revPBE gives the (11-20) GaAlNAs surface in R3m, No. 160 (film 3.5 angstroms in thickness) a theoretical minimum direct band gap of 2.227 eV.

RPBE predicts that a (111) film of AuBi2 (about 8 Å thick, with Sb for the outermost Bi) has a mean density of states in a window of roughly ±0.2 eV centred on E_F of 0.501 states/eV per atom.